{"compound": "Ga3Te2Se", "system": "sheet", "method": "PBE+D4", "remark": "doubtful", "E_vac − E_CBM [eV]": 3.37}
{"compound": "BeCl2", "space_group": "P-3m1", "system": "sheet, number of layers: 1", "method": "rev-vdW-DF2", "E_vac − E_CBM [eV]": 1.89}
{"compound": "ordered Sn0.5Ge0.5 (10-10)", "space_group": "P63mc", "system": "H-capped slab of thickness 7.4 Å", "method": "DFT (LDA)", "E_vac − E_CBM [eV]": 3.85}
{"compound": "AlBAsSb (11-20)", "space_group": "R3m", "system": "3.9 Å thin film", "method": "hybrid DFT (HSE06)", "E_vac − E_CBM [eV]": 3.75}
{"compound": "GaBi", "system": "(110) film, ~11 Å thick, outermost Bi replaced by Sb", "method": "DFT (r2SCAN)", "E_vac − E_CBM [eV]": 4.35}
{"compound": "In2Ga2P3Bi (010)", "space_group": "Cm", "system": "10.2 Å thin film", "method": "DFT (LDA)", "E_vac − E_CBM [eV]": 4.25}
{"compound": "rutile TiO2 (100)", "space_group": "P42/mnm", "system": "9.2 Å thin film", "method": "DFT-PBEsol", "E_vac − E_CBM [eV]": 5.31, "experimental value": "TiO2 (rutile, P42/mnm): electron affinity = 4 eV (single crystal, vacuum-reduced n-type, derived using Au work function 4.9 eV, Au Schottky barrier height)"}
{"compound": "SnO2", "space_group": "P3121", "system": "(10-10) surface, 7.6 Å film", "method": "HSE06@PBE", "E_vac − E_CBM [eV]": 5.37, "experimental value": "SnO2 (rutile, P42/mnm): electron affinity = 4.5 eV (approximate, from conduction band minimum versus vacuum)"}
{"compound": "monoclinic GaAlO3", "space_group": "C2/m", "system": "(100) surface, 11.5 Å film", "method": "DFT (LDA)", "E_vac − E_CBM [eV]": 3.79}
{"compound": "ZrTiO4", "space_group": "P2/c", "system": "(010) surface, 11.0 Å film", "method": "DFT-PBE", "E_vac − E_CBM [eV]": 2.84}
{"compound": "GaP", "system": "(11-20) film, approximately 8 Å thick", "method": "HSE06@PBE", "E_vac − E_CBM [eV]": 3.54}
{"compound": "TiSSe", "space_group": "P63mc", "system": "sheet, number of layers: 1", "method": "PBE+D3(BJ)", "E_vac − E_CBM [eV]": 5.67}
{"compound": "ordered Sb2Se1.5S1.5", "system": "sheet", "method": "DFT-PBE", "E_vac − E_CBM [eV]": 4.34}
{"compound": "ordered Cd0.5Zn0.5S (11-20)", "space_group": "P3m1", "system": "7.9 Å thin film", "method": "RPBE", "E_vac − E_CBM [eV]": 3.76}
{"compound": "Li2ScInO4", "space_group": "I-4m2", "system": "(100) surface, 10.6 Å film", "method": "DFT (r2SCAN)", "E_vac − E_CBM [eV]": 2.30}
{"compound": "3R-WS2", "space_group": "R3m", "system": "sheet, 2 layers", "method": "r2SCAN+D3(BJ)", "remark": "doubtful", "E_vac − E_CBM [eV]": 3.96}